Calculated properties

hydroxylated α-Al₂O₃(0001) substrate with 5.1 × 10¹⁴ terminal and 5.1 × 10¹⁴ bridging OH groups per cm², surface Al atom (bonded to 4 O, and to N of the adsorbate; 1.6 Å below the adsorbate-free surface's top heavy atom) beside intact adsorbed pyridine, coverage 0.73 per nm² by r²SCAN ΔSCF on r²SCAN+rVV10 geometries (remark: a bond of the surface opens) => core-level Al 2p3/2 binding-energy shift (relative to the substrate's own line) 0.36 eV, initial-state part of the Al 2p3/2 shift (relative to the substrate's own line) 0.15 eV, final-state (screening) part of the Al 2p3/2 shift (relative to the substrate's own line) 0.21 eV
bare (101̄0) face of AlN, surface Al atom (bonded to 3 N, and to Cl of the adsorbate; 0.1 Å below the adsorbate-free surface's top heavy atom) beside intact adsorbed Cl2, coverage 1.08 per nm² by r²SCAN ΔSCF on r²SCAN+rVV10 geometries (remark: its lab check passed, but had no case like this; at best metastable, as a reacted form is lower) => core-level Al 2p3/2 binding-energy shift (relative to the substrate's own line) 0.83 eV, initial-state part of the Al 2p3/2 shift (relative to the substrate's own line) 0.77 eV, final-state (screening) part of the Al 2p3/2 shift (relative to the substrate's own line) 0.06 eV